DFT results

| formula | functional | remark | thermochemical threshold at 0 K [eV] |
|---|---|---|---|
| the gas-phase dissociative electron attachment e⁻ + AuI → Au⁻ + I | r2SCAN-D4//ωB97X-D3(BJ) | not checked against measurements; includes a large, rough spin-orbit shift | 0.18 |
| the gas-phase ion-pair formation e⁻ + SnF3I → SnF3⁻ + I⁺ + e⁻ | r2SCAN-D4//ωB97X-D3(BJ) | not checked against measurements | 8.83 |